Simulation summary

Q: What does r2SCAN meta-GGA give for an O atom (bonded to 2 In and 1 Ga; 2.56 Å from the defect) at an O vacancy holding two H (charge 0; as two H on metals; the missing O was bonded to 2 In and 2 Ga; nearest metals Ga at 1.8 Å, In at 2.1 Å, Ga at 2.4 Å, In at 2.5 Å and In at 3.6 Å) in a-InGaZnO4 cooled at a rate of 270 × 10¹² K/s (remark: such values missed their lab check; a learned potential made the glass)?
A: The C_Q(¹⁷O) is 5.22 MHz and the asymmetry parameter η of the electric field gradient tensor is 0.24.